First-principles data

With r²SCAN, we obtain for As2 Pt1 Si2 (#59) a formation enthalpy of -0.25 eV/atom. With r2SCAN+D4, we obtain for F1 Se1 Y1 (#63) a formation enthalpy of -3.13 eV/atom. Calculations on ThFeSi (P4/nmm) with r²SCAN yield a formation enthalpy of -0.51 eV/atom. Calculations on C2 Re5 (#164) (treated as non-magnetic) with r²SCAN yield a formation enthalpy of 0.07 eV/atom.